Simulation summary

formula & space group & functional & formation energy [eV per atom] \\
\hline
AuCuIn$_2$Te$_4$ & #82 & DFT-HSE06 & -0.4 \\